Calculations on a free-standing (011) film of 8 cation layers cut from polar orthorhombic (Pca21) Hf0.5Zr0.5O2 (polar axis c, Hf and Zr in alternate planes, 1×2 cell, with 3 × (OH⁻ added on the positive face and H⁺ added on the negative face) per 75 Å² cell) with r2SCAN+rVV10 (remark: not checked against measurements; it may have no barrier to the lower form; only metastable) yield a mean bond length of O bound to 2 cations (at the polarization's negative face) of 2.00 Å, a mean Bader charge of O bound to 2 cations (at the polarization's negative face) of -1.30 e, a mean bond length of O bound to 3 cations (at the polarization's negative face) of 2.10 Å, a mean Bader charge of O bound to 3 cations (at the polarization's negative face) of -1.31 e, a mean bond length of OH bound to 1 cation (at the polarization's negative face) of 1.97 Å and a mean Bader charge of OH bound to 1 cation (at the polarization's negative face) of -0.65 e. Calculations on an unsupported (111) nanosheet comprising 5 cationic layers of orthorhombic Pca21-HfO2 (polar c direction, ε∥ = +3% (biaxial), both faces bare) with r2SCAN+rVV10 (remark: not checked against measurements) yield a mean bond length of O bound to 2 cations (at the polarization's negative face) of 2.01 Å, a mean Bader charge of O bound to 2 cations (at the polarization's negative face) of -1.27 e, a mean bond length of O bound to 3 cations (at the polarization's negative face) of 2.17 Å, a mean Bader charge of O bound to 3 cations (at the polarization's negative face) of -1.34 e, a mean bond length of O bound to 4 cations (at the polarization's negative face) of 2.24 Å and a mean Bader charge of O bound to 4 cations (at the polarization's negative face) of -1.34 e.